According to TM, a (100)-oriented Pd<sub>2</sub>Si surface [P4/nmm] (5.6 Å film) has an electronic density of states near the Fermi level (within about 0.2 eV) of 0.439 states/eV per atom. At the TM level, a (100)-oriented Ta<sub>4</sub>Pt surface [I4/m] (10.6 Å film) shows an electronic density of states near the Fermi level (within about 0.2 eV) of 0.784 states/eV per atom. According to LDA, a (101)-oriented Sc<sub>2</sub>Sb surface [P4/nmm] (3.7 Å film) has an electronic density of states near the Fermi level (within about 0.2 eV) of 2.107 states/eV per atom. At the r²SCAN level, a (11-20)-oriented Ti<sub>3</sub>NiS<sub>6</sub> surface [R-3] (8.6 Å film) shows an electronic density of states near the Fermi level (within about 0.2 eV) of 0.379 states/eV per atom. At the r²SCAN level, a (110)-oriented Zr<sub>4</sub>NiZn<sub>3</sub> surface [P4/mmm] (9.2 Å film) shows an electronic density of states near the Fermi level (within about 0.2 eV) of 1.004 states/eV per atom. At the r²SCAN+SOC level, a (100)-oriented V<sub>8</sub>Ir surface [I4/mmm] (4.4 Å film) shows an electronic density of states near the Fermi level (within about 0.2 eV) of 1.744 states/eV per atom. At the r²SCAN level, a (110)-oriented LaAu<sub>2</sub> surface [Imma] (5.9 Å film) shows an electronic density of states near the Fermi level (within about 0.2 eV) of 0.771 states/eV per atom. According to HISS, a (010)-oriented RuNi<sub>5</sub> surface [Pmmn] (7.5 Å film) has an electronic density of states near the Fermi level (within about 0.2 eV) of 0.151 states/eV per atom, a spin polarization near the Fermi level of -6.71 % and a largest single-site spin moment (m<sub>max</sub>) of 1.993 μ_B. According to rev-vdW-DF2, Mg<sub>2</sub>InBi [Pmmn] (remark: doubtful) has an electronic density of states near the Fermi level (within about 0.2 eV) of 0.431 states/eV per atom. At the r²SCAN+SOC level, a (100)-oriented La<sub>2</sub>Pd<sub>2</sub>In surface [P4/mbm] (3.9 Å film) (remark: doubtful) shows an electronic density of states near the Fermi level (within about 0.2 eV) of 0.819 states/eV per atom. At the LDA level, ZrCrB [P4/nmm] shows an electronic density of states near the Fermi level (within about 0.2 eV) of 0.602 states/eV per atom. According to r²SCAN, Ag<sub>5</sub>Sn [Cmmm] has an electronic density of states near the Fermi level (within about 0.2 eV) of 0.276 states/eV per atom. According to vdW-DF3-opt1, a (100) thin film of CaMg<sub>2</sub>Cu<sub>4</sub> (about 8 Å thick (on the ordered crystal's own axes)) (remark: doubtful) has an electronic density of states near the Fermi level (within about 0.2 eV) of 0.343 states/eV per atom. According to r²SCAN+rVV10, a sheet of MnSeF [P3m1] (3 layers) has an electronic density of states near the Fermi level (within about 0.2 eV) of 0.316 states/eV per atom, a spin polarization near the Fermi level of 99.99 % and a largest single-site spin moment (m<sub>max</sub>) of 4.008 μ_B. At the r²SCAN level, a two-dimensional (2D) nanosheet of HfZrNbS<sub>6</sub> [P312] (4 layers) shows an electronic density of states near the Fermi level (within about 0.2 eV) of 0.486 states/eV per atom. According to vdW-DF3-opt2, LaIrGeN [P4/nmm] has an electronic density of states near the Fermi level (within about 0.2 eV) of 0.330 states/eV per atom. At the GGA-PBEsol level, a (100)-oriented Cu<sub>8</sub>Se surface [I4/mmm] (7.8 Å film) (remark: doubtful) shows an electronic density of states near the Fermi level (within about 0.2 eV) of 0.298 states/eV per atom. According to HSE, a (10-10)-oriented Y<sub>3</sub>RhAl<sub>3</sub>Sn<sub>2</sub> surface [P-62m] (12.4 Å film) has an electronic density of states near the Fermi level (within about 0.2 eV) of 0.339 states/eV per atom. According to BEEF-vdW, a (010)-oriented Ti<sub>4</sub>Mo surface [P2<sub>1</sub>/m] (4.4 Å film) has an electronic density of states near the Fermi level (within about 0.2 eV) of 1.354 states/eV per atom. According to rMS-RPBEl, a (110)-oriented SrCa<sub>2</sub>Al surface [P4mm] (8.2 Å film) has an electronic density of states near the Fermi level (within about 0.2 eV) of 0.879 states/eV per atom. At the r²SCAN+D3(BJ)-ATM level, a (100)-oriented LaAg<sub>2</sub>Al<sub>2</sub> surface [P4/nmm] (13.2 Å film) shows an electronic density of states near the Fermi level (within about 0.2 eV) of 0.656 states/eV per atom. According to r²SCAN, SrMgZn<sub>2</sub> [R-3m] has an electronic density of states near the Fermi level (within about 0.2 eV) of 0.514 states/eV per atom and a mean carrier speed at the Fermi energy of 5.901 10⁵ m/s. At the HISS level, Y4Ru3Ni [I4/mmm] shows an electronic density of states near the Fermi level (within about 0.2 eV) of 0.434 states/eV per atom. According to r²SCAN, a (110)-oriented Sc<sub>5</sub>Co<sub>4</sub>Pd surface [P4/mmm] (4.3 Å film) has an electronic density of states near the Fermi level (within about 0.2 eV) of 1.007 states/eV per atom. At the HSE level, a (10-11) film of AlB2 (about 10 Å thick, with Ti for the outermost Al) shows an electronic density of states near the Fermi level (within about 0.2 eV) of 0.231 states/eV per atom. At the r²SCAN level, IrAlO<sub>4</sub> [Cmmm] shows an electronic density of states near the Fermi level (within about 0.2 eV) of 0.390 states/eV per atom. According to HSE, the (11-20) surface of PdNiAuIn2 [P3m1] (8.8 Å film) has an electronic density of states near the Fermi level (within about 0.2 eV) of 0.317 states/eV per atom. According to HSE03, a (100)-oriented RuRh<sub>2</sub>Pt surface [I-4m2] (3.8 Å film) has an electronic density of states near the Fermi level (within about 0.2 eV) of 1.395 states/eV per atom. At the HSE level, a (100)-oriented Cu<sub>5</sub>Sn surface [Cmmm] (7.6 Å film) shows an electronic density of states near the Fermi level (within about 0.2 eV) of 0.226 states/eV per atom. At the MGGAC level, a (100)-oriented Pd<sub>8</sub>Au<sub>2</sub>Te surface [C2/m] (20.6 Å film) shows an electronic density of states near the Fermi level (within about 0.2 eV) of 0.660 states/eV per atom. At the vdW-DF-cx level, Ta<sub>2</sub>Nb [I4/mmm] shows an electronic density of states near the Fermi level (within about 0.2 eV) of 1.420 states/eV per atom and a mean carrier speed at the Fermi energy of 4.821 10⁵ m/s. At the HSE level, a (010)-oriented Co<sub>4</sub>PdNi surface [Amm2] (5.1 Å film) (remark: doubtful: the run may have ended in a false, metastable or unconverged electronic or spin state) shows an electronic density of states near the Fermi level (within about 0.2 eV) of 0.183 states/eV per atom, a spin polarization near the Fermi level of 16.34 % and a largest single-site spin moment (m<sub>max</sub>) of 2.279 μ_B.